First-principles data

Q: What does HSE06 give for interstitial titanium diffusion in 4H-SiC in P6₃mc, no. 186 (path: the lowest for long-range travel within one plane, charge +2) (remark: the supercell may bias an open shell's anisotropy; not checked against measurements)?
A: The slope of the migration barrier with tensile biaxial strain in the (001) plane is 127 meV/%, the slope of the migration barrier with tensile strain under uniaxial stress along [100] (minimum over orientations) is 15 meV/% and the slope of the migration barrier with tensile strain under uniaxial stress along [100] (maximum over orientations) is 99 meV/%.

Task: estimate the r2SCAN result for interstitial titanium diffusion in ferroelectric orthorhombic HfO₂ (path: the lowest for long-range travel along one line, charge +2) (remark: depends on the cell's size; a change of spin could lower the barrier; the supercell may bias an open shell's anisotropy; not checked against measurements).
Answer: slope of the migration barrier with tensile biaxial strain in the (001) plane -20 meV/% and slope of the migration barrier with tensile strain under uniaxial stress along [100] -10 meV/%